Calculated properties

CoAl (Pm-3m), under uniaxial tension along [110], all other stress components relaxed by r²SCAN (remark: run without spin, though a magnetic state lies lower at the highest stress) => d(Co–Al) of the most stretched bond at tensile strain ε = 0% 2.442 Å, d(Co–Al) of the most stretched bond at tensile strain ε = 1% 2.456 Å, d(Co–Al) of the most stretched bond at tensile strain ε = 2.5% 2.477 Å, d(Co–Al) of the most stretched bond at tensile strain ε = 5% 2.514 Å, d(Co–Al) of the most stretched bond at tensile strain ε = 7.5% 2.552 Å, d(Co–Al) of the most stretched bond at tensile strain ε = 10% 2.591 Å